First-principles data

1. La2H4Se (space group R-3m): r2SCAN La 5d PDOS per atom integrated over occupied states 1.9, centroid of the occupied La 5d PDOS (E_VBM = 0) -2.27 eV, La 4f PDOS per atom integrated over occupied states 0.2, centroid of the occupied La 4f PDOS (E_VBM = 0) -1.49 eV, H 1s PDOS per atom integrated over occupied states 1.1, centroid of the occupied H 1s PDOS (E_VBM = 0) -2.23 eV
2. CsCl-type ZrPd: r2SCAN Zr 4d PDOS per atom integrated over occupied states 2.9, Zr 4d-band center vs. EF (occupied states) -2.45 eV, Pd 4d PDOS per atom integrated over occupied states 9.2, Pd 4d-band center vs. EF (occupied states) -3.86 eV
3. CaIrZnGe2 (space group I-4m2, tetragonal): r2SCAN Ge 4p PDOS per atom integrated over occupied states 3.4, Ge 4p-band center vs. EF (occupied states) -3.65 eV
4. TiVAl2 (space group P4/mmm): r2SCAN Ti 3d PDOS per atom integrated over occupied states 3.0, Ti 3d-band center vs. EF (occupied states) -1.63 eV, V 3d PDOS per atom integrated over occupied states 3.9, V 3d-band center vs. EF (occupied states) -1.63 eV, Al 3p PDOS per atom integrated over occupied states 2.4, Al 3p-band center vs. EF (occupied states) -3.31 eV
5. MgAu4Zn2 (space group I4/mmm): r2SCAN Au 5d PDOS per atom integrated over occupied states 9.8, Au 5d-band center vs. EF (occupied states) -4.82 eV, Zn 3d PDOS per atom integrated over occupied states 10, Zn 3d-band center vs. EF (occupied states) -7.75 eV
6. MnRhPdSn (space group I-4m2, tetragonal): r2SCAN Sn 5s PDOS per atom integrated over occupied states 1.4, Sn 5s-band center vs. EF (occupied states) -8.70 eV, Sn 5p PDOS per atom integrated over occupied states 2.9, Sn 5p-band center vs. EF (occupied states) -4.25 eV
7. Pd2Au3In2 (space group C2/m, monoclinic): r2SCAN In 5p PDOS per atom integrated over occupied states 2.2, In 5p-band center vs. EF (occupied states) -3.99 eV
8. Gd3Mg2Au3Al (space group Amm2, orthorhombic): r2SCAN Al 3p PDOS per atom integrated over occupied states 2.6, Al 3p-band center vs. EF (occupied states) -2.58 eV
9. Ca3Ni4As4 (space group Pmmm, orthorhombic): r2SCAN Ni 3d PDOS per atom integrated over occupied states 9.0, Ni 3d-band center vs. EF (occupied states) -1.80 eV, As 4s PDOS per atom integrated over occupied states 1.7, As 4s-band center vs. EF (occupied states) -11.61 eV, As 4p PDOS per atom integrated over occupied states 4.2, As 4p-band center vs. EF (occupied states) -3.69 eV
10. LaYAl3 (space group Cmcm): r2SCAN Al 3p PDOS per atom integrated over occupied states 2.4, Al 3p-band center vs. EF (occupied states) -1.87 eV
11. Hf2PdSi2 (space group Immm, orthorhombic): r2SCAN Hf 5d PDOS per atom integrated over occupied states 3.2, Hf 5d-band center vs. EF (occupied states) -2.29 eV, Pd 4d PDOS per atom integrated over occupied states 9.2, Pd 4d-band center vs. EF (occupied states) -4.25 eV, Si 3p PDOS per atom integrated over occupied states 2.9, Si 3p-band center vs. EF (occupied states) -3.84 eV
12. C28H28CoN2O12 (space group P-1, triclinic): r2SCAN+rVV10 C 2p PDOS per atom integrated over occupied states 2.6, centroid of the occupied C 2p PDOS (E_VBM = 0) -6.21 eV, O 2p PDOS per atom integrated over occupied states 4.8, centroid of the occupied O 2p PDOS (E_VBM = 0) -4.63 eV
13. Ba2CuF6 (space group I4/mmm, tetragonal): r2SCAN Ba 5p PDOS per atom integrated over occupied states 5.9, centroid of the occupied Ba 5p PDOS (E_VBM = 0) -11.41 eV, Cu 3d PDOS per atom integrated over occupied states 9.1, centroid of the occupied Cu 3d PDOS (E_VBM = 0) -2.61 eV, F 2p PDOS per atom integrated over occupied states 5.8, centroid of the occupied F 2p PDOS (E_VBM = 0) -4.23 eV
14. CoPd2 (space group I4/mmm): r2SCAN Co 3d PDOS per atom integrated over occupied states 7.6, Co 3d-band center vs. EF (occupied states) -2.80 eV, Pd 4d PDOS per atom integrated over occupied states 9.3, Pd 4d-band center vs. EF (occupied states) -2.97 eV
15. YAcW2N6 (space group C2/c): r2SCAN Y 4d PDOS per atom integrated over occupied states 1.3, centroid of the occupied Y 4d PDOS (E_VBM = 0) -2.48 eV, Ac 6d PDOS per atom integrated over occupied states 1.2, centroid of the occupied Ac 6d PDOS (E_VBM = 0) -2.49 eV, Ac 5f PDOS per atom integrated over occupied states 0.4, centroid of the occupied Ac 5f PDOS (E_VBM = 0) -1.89 eV
16. Li2LaPuSe4 (space group P2/m, monoclinic): r2SCAN+rVV10 La 5d PDOS per atom integrated over occupied states 1.8, La 4f PDOS per atom integrated over occupied states 0.2, centroid of the occupied La 4f PDOS (E_VBM = 0) -1.72 eV, Pu 6d PDOS per atom integrated over occupied states 2.1, Pu 5f PDOS per atom integrated over occupied states 5.3, centroid of the occupied Pu 5f PDOS (E_VBM = 0) -0.62 eV
17. Ta4VFe3 (space group Pmmm, orthorhombic): r2SCAN Ta 5d PDOS per atom integrated over occupied states 4.1, Ta 5d-band center vs. EF (occupied states) -2.56 eV, V 3d PDOS per atom integrated over occupied states 4.0, V 3d-band center vs. EF (occupied states) -1.40 eV, Fe 3d PDOS per atom integrated over occupied states 6.8, Fe 3d-band center vs. EF (occupied states) -2.18 eV
18. HfPd12Sn3 (space group P4/mmm, tetragonal): r2SCAN Hf 5d PDOS per atom integrated over occupied states 2.7, Hf 5d-band center vs. EF (occupied states) -3.30 eV, Pd 4d PDOS per atom integrated over occupied states 9.3, Pd 4d-band center vs. EF (occupied states) -3.01 eV, Sn 5s PDOS per atom integrated over occupied states 1.4, Sn 5s-band center vs. EF (occupied states) -7.70 eV
19. Sr(AsF6)(BF4) (space group Pnma): r2SCAN F 2p PDOS per atom integrated over occupied states 5.6, centroid of the occupied F 2p PDOS (E_VBM = 0) -1.97 eV
20. Ti5Co4Ga (space group P4/mmm, tetragonal): r2SCAN Ga 4p PDOS per atom integrated over occupied states 2.5, Ga 4p-band center vs. EF (occupied states) -3.24 eV
21. CmZnSbO (space group P4/nmm, tetragonal): r2SCAN occupation number n_6d per Cm atom 1.4, center of gravity of occupied Cm 6d states relative to the valence band edge Ev -4.83 eV, occupation number n_5f per Cm atom 7.1, center of gravity of occupied Cm 5f states relative to the valence band edge Ev -3.48 eV, Zn 3d PDOS per atom integrated over occupied states 10, centroid of the occupied Zn 3d PDOS (E_VBM = 0) -7.92 eV
22. Sc5Cu3 (space group P4/mmm, tetragonal): r2SCAN Sc 3d PDOS per atom integrated over occupied states 1.9, Sc 3d-band center vs. EF (occupied states) -1.49 eV, Cu 3d PDOS per atom integrated over occupied states 9.7, Cu 3d-band center vs. EF (occupied states) -3.39 eV
23. SrPd3Zn9 (space group C2/m, monoclinic): r2SCAN Pd 4d PDOS per atom integrated over occupied states 9.6, Pd 4d-band center vs. EF (occupied states) -3.45 eV, Zn 3d PDOS per atom integrated over occupied states 10, Zn 3d-band center vs. EF (occupied states) -7.55 eV
24. TmIrSn (space group P-62m, hexagonal): r2SCAN Tm 5d PDOS per atom integrated over occupied states 2.1, Tm 5d-band center vs. EF (occupied states) -2.74 eV, Ir 5d PDOS per atom integrated over occupied states 8.2, Ir 5d-band center vs. EF (occupied states) -2.54 eV, Sn 5s PDOS per atom integrated over occupied states 1.3, Sn 5s-band center vs. EF (occupied states) -8.04 eV
25. Ca3Ti2Si4O14 (space group C2/c, monoclinic): r2SCAN+U Ti 3d PDOS per atom integrated over occupied states 2.1, centroid of the occupied Ti 3d PDOS (E_VBM = 0) -3.25 eV, Si 3p PDOS per atom integrated over occupied states 0.9, centroid of the occupied Si 3p PDOS (E_VBM = 0) -7.64 eV, O 2p PDOS per atom integrated over occupied states 5.2, centroid of the occupied O 2p PDOS (E_VBM = 0) -5.66 eV
26. Cs2KGaSb2 (space group Ibam, orthorhombic): r2SCAN+rVV10 Cs 5p PDOS per atom integrated over occupied states 6.0, centroid of the occupied Cs 5p PDOS (E_VBM = 0) -9.69 eV, K 3p PDOS per atom integrated over occupied states 6.0, centroid of the occupied K 3p PDOS (E_VBM = 0) -14.87 eV, Ga 4s PDOS per atom integrated over occupied states 1.2, centroid of the occupied Ga 4s PDOS (E_VBM = 0) -5.96 eV
27. TiTaPdPt (space group P4mm, tetragonal): r2SCAN Ti 3d PDOS per atom integrated over occupied states 2.8, Ti 3d-band center vs. EF (occupied states) -2.01 eV, Ta 5d PDOS per atom integrated over occupied states 3.9, Ta 5d-band center vs. EF (occupied states) -2.31 eV, Pd 4d PDOS per atom integrated over occupied states 9.2, Pd 4d-band center vs. EF (occupied states) -3.74 eV
28. KSrNpCl6 (space group P-31c, trigonal): r2SCAN+U K 3p PDOS per atom integrated over occupied states 6.0, centroid of the occupied K 3p PDOS (E_VBM = 0) -13.07 eV, Np 6d PDOS per atom integrated over occupied states 1.6, Np 5f PDOS per atom integrated over occupied states 4.2, centroid of the occupied Np 5f PDOS (E_VBM = 0) -0.21 eV, Cl 3p PDOS per atom integrated over occupied states 5.6
29. HfTi6Sn4 (space group R-3m, rhombohedral): r2SCAN Sn 5p PDOS per atom integrated over occupied states 3.2, Sn 5p-band center vs. EF (occupied states) -3.01 eV
30. TlGd(CO3)2 (space group C2/c, monoclinic): r2SCAN Gd 4f PDOS per atom integrated over occupied states 7.1, centroid of the occupied Gd 4f PDOS (E_VBM = 0) -2.88 eV, C 2p PDOS per atom integrated over occupied states 1.4, centroid of the occupied C 2p PDOS (E_VBM = 0) -6.11 eV, O 2p PDOS per atom integrated over occupied states 4.7, centroid of the occupied O 2p PDOS (E_VBM = 0) -3.21 eV
31. FeCo2Pt6 (space group Fmmm, orthorhombic): r2SCAN Fe 3d PDOS per atom integrated over occupied states 6.4, Fe 3d-band center vs. EF (occupied states) -3.80 eV, Co 3d PDOS per atom integrated over occupied states 7.6, Co 3d-band center vs. EF (occupied states) -2.60 eV, Pt 5d PDOS per atom integrated over occupied states 9.0, Pt 5d-band center vs. EF (occupied states) -3.44 eV
32. AgAuTe2S2 (space group P2/c, monoclinic): r2SCAN+rVV10 Te 5p PDOS per atom integrated over occupied states 4.1, Te 5p-band center vs. EF (occupied states) -3.36 eV, S 3p PDOS per atom integrated over occupied states 4.5, S 3p-band center vs. EF (occupied states) -3.89 eV